Task: estimate the PBEsol result for orthorhombic Pb<sub>2</sub>ScVO<sub>6</sub> (space group Amm2).
Answer: transverse elastic wave velocity in the polycrystal 2.181 km s⁻¹ and elastic-constant Debye temperature T<sub>D</sub> 305.8 K

Task: estimate the PBEsol result for orthorhombic CuRhAl (space group Pmmm).
Answer: transverse elastic wave velocity in the polycrystal 2.796 km s⁻¹ and elastic-constant Debye temperature T<sub>D</sub> 372.6 K